Compound	Symmetry	System	Theory	Result
TaAu4	C2/m	-	TM	density of states within about 0.4 eV of the Fermi energy 0.657 states/eV per atom
rutile-type RuO2	-	substitutional C impurity at the O site, 1/16 substitution	DFT (PBEsol)	density of states within about 0.4 eV of the Fermi energy 0.673 states/eV per atom
Au3Cu	Pm-3m	-	MS-B86bl	density of states within about 0.4 eV of the Fermi energy 0.267 states/eV per atom
Sc3Cu6Ga5	No. 12	-	DFT (PBEsol)	density of states within about 0.4 eV of the Fermi energy 0.500 states/eV per atom
VHfTaC3	No. 156	-	MVS	density of states within about 0.4 eV of the Fermi energy 0.286 states/eV per atom
Pd5Al3	No. 55	substitutional Pt impurity at the Pd site (next to 5 Al and 7 Pd), 1/20 substitution	HSE06 hybrid DFT	density of states within about 0.4 eV of the Fermi energy 0.266 states/eV per atom
Sr3Fe2SnO9	No. 147	neutral Sr vacancy (site 2 of 2), cell size N_atoms = 45	r2SCAN+rVV10	density of states within about 0.4 eV of the Fermi energy 0.187 states/eV per atom; DOS spin polarization near E_F 33.96 %; total spin magnetic moment of the cell 22.03 Bohr magnetons; maximum site-projected spin moment 3.504 Bohr magnetons
YScCu	No. 107	neutral Y-on-Cu antisite, cell size N_atoms = 27	N12	density of states within about 0.4 eV of the Fermi energy 1.234 states/eV per atom